Simulation summary

| Compound | Symmetry | Theory | Elastic constant C44 [GPa] | Elastic constant C55 [GPa] | Elastic constant C66 [GPa] |
|---|---|---|---|---|---|
| alpha-CsSO2F | No. 62 | r²SCAN | 8.5 | 7.0 | 4.4 |